Calculated properties

According to rev-vdW-DF2, the H-transfer step from adsorbed SiHCl3 to the Ru(0001) surface, SiHCl3* → SiCl3* + H* (remark: not checked against measurements) has a reaction energy (each species adsorbed separately) of -2.09 eV.
At the harmonic transition-state theory on RPBE//rev-vdW-DF2 level, Mo(NH2)Cl4* → Mo(HCl)(NH)Cl3* on the Mo/N-terminated β-Mo2N(001) surface shows a log10 of the forward rate constant in s⁻¹ (200 °C) of -2.4, a log10 of the forward rate constant in s⁻¹ (300 °C) of 0.4, a log10 of the forward rate constant in s⁻¹ (400 °C) of 2.4 and a log10 of the backward rate constant in s⁻¹ (300 °C) of 9.6.